Simulation summary

At the PET-OMat-S (machine-learned potential) level, a neutral missing S atom (site 6 of 6) in Cd7 Hg1 S6 Te2 (P3m1) (48-atom cell, from the pure elements) shows a formation energy of 1.99 eV.

According to r2SCAN, a neutral missing Ca atom in Ca2 Nb3 O8 (C2/m) (26-atom cell, from the pure elements) (remark: doubtful: a missing or small moment may come from starting with too little spin, or none) has a formation energy of 3.57 eV.

According to HSE06, a neutral In vacancy (site 3 of 4) in Au3Ag5In4 (P3m1) (48-atom cell, from the pure elements) (remark: doubtful: it includes the strain energy of another functional's geometry) has a formation energy of 0.19 eV.

According to PBEsol, a neutral Ni-on-Zn antisite (site 3 of 3) in Ni4AuZn3 (Pmma) (32-atom cell, from the pure elements) has a formation energy of 0.68 eV.

At the PBEsol level, a neutral missing Hf atom (site 1 of 2) in As1 Hf1 (R3m) (28-atom cell, Hf-rich) shows a formation energy of 2.61 eV.

According to r2SCAN, a neutral missing Zr atom (site 1 of 2) in C7 Hf4 Zr3 (R-3m) (42-atom cell, from the pure elements) has a formation energy of 9.79 eV.

At the PET-OMat-S (machine-learned potential) level, a neutral Ga antisite on the N site in Al2 Ga1 In1 N4 (I-42m) (40-atom cell, from the pure elements) shows a formation energy of 6.46 eV.

At the PET-MAD-S 1.6 (machine-learned potential) level, a neutral Si interstitial in Sr2Zn3Ga4Si (P-4m2) (30-atom cell, from the pure elements) shows a formation energy of 2.35 eV.

At the r2SCAN+SOC level, a neutral missing As atom (site 3 of 4) in As4 Zr7 (P-1) (44-atom cell, Zr-rich) (remark: doubtful: it includes the strain energy of another functional's geometry) shows a formation energy of 1.52 eV.

According to PBEsol, a neutral Pt antisite on the Ir site in Ca1 Ir1 Pt1 Si2 (P4/nmm) (30-atom cell, from the pure elements) has a formation energy of -0.15 eV.

According to r2SCAN+D3(BJ), a neutral Cs antisite on the Ag site in Ag1 Cl6 Cs2 Lu1 (Fm-3m) (40-atom cell, from the pure elements) has a formation energy of -1.68 eV.

According to PET-OMat-S (machine-learned potential), a neutral Mg vacancy in Ba2Mg3Al (R-3m) (24-atom cell, from the pure elements) has a formation energy of 0.65 eV.